First-principles data

## Heusler MnFe2Al (Fm-3m), (110) surface, 4.0 Å film
vdW-DF-cx results
remark: not the ground state
electronic density of states near the Fermi level (within about 0.2 eV): 1.447 states/eV per atom
spin polarisation in the vicinity of the Fermi level: 5.95 %
maximum site-projected spin moment: 1.591 μB

## HfZr2NbN4 (R3m), (11-20) surface, 7.9 Å film
HSE results
electronic density of states near the Fermi level (within about 0.2 eV): 0.339 states/eV per atom

## Ga$_2$AuMgBa (No. 44)
r²SCAN+SOC results
electronic density of states near the Fermi level (within about 0.2 eV): 0.443 states/eV per atom

## YAl (Pm-3m), (110) surface, 7.6 Å film
r²SCAN+rVV10 results
electronic density of states near the Fermi level (within about 0.2 eV): 0.943 states/eV per atom

## RuGeSi (No. 129)
HISS+SOC results
electronic density of states near the Fermi level (within about 0.2 eV): 0.143 states/eV per atom

## Sn$_3$PtRu$_2$Mg$_3$ (No. 189), (10$\bar{1}$0)-oriented surface, 6.5 Å slab
r²SCAN results
remark: doubtful
electronic density of states near the Fermi level (within about 0.2 eV): 0.599 states/eV per atom

## CoNb$_8$ (No. 139), (1 0 0)-oriented surface, 9.6 Å slab
HISS results
electronic density of states near the Fermi level (within about 0.2 eV): 0.605 states/eV per atom
spin polarisation in the vicinity of the Fermi level: 4.08 %
maximum site-projected spin moment: 1.894 μB

## VMoC$_2$, film, in (10$\bar{1}$0) orientation,, ca. 10 Å thick, outermost carbon exchanged for boron
GGA-PBEsol results
electronic density of states near the Fermi level (within about 0.2 eV): 0.719 states/eV per atom